DFT results

We ran rev-vdW-DF2 on an ordered monolayer of the phosphonic acid C4H11O3P (R-PO(OH)2 → RPO3H* + ½ H2, R = butyl) on bare Cu(110) (3.72 molecules per nm², 1 per cell) (remark: this kind of calculation missed its lab check) and found that its d_SAM (top uncoated-surface atom to top adsorbate atom, excl. H) is 6.3 angstrom.
When an ordered monolayer of the thiol C12H23F3S (R-SH → RS* + H*, R = 12,12,12-trifluorododecyl, H* on a surface anion) on unpassivated (110) face of rutile-structured TiO2 (areal density 3.49 nm⁻², 2-molecule supercell) is calculated with rev-vdW-DF2 (remark: this kind of calculation missed its lab check; sensitive to the slab's thickness), the d_SAM (top uncoated-surface atom to top adsorbate atom, excl. H) is 11.4 angstrom.
We ran rev-vdW-DF2 on an ordered monolayer of the phosphonic acid C12H24F3O3P (R-PO(OH)2 → RPO3H* + H*, R = 12,12,12-trifluorododecyl, H* on a surface anion) on clean wz-ZnO(10-10) surface (areal density 2.39 nm⁻², 2-molecule supercell) (remark: this kind of calculation missed its lab check; protons moved, so the layer isn't quite the equation's product) and found that its d_SAM (top uncoated-surface atom to top adsorbate atom, excl. H) is 11.6 angstrom.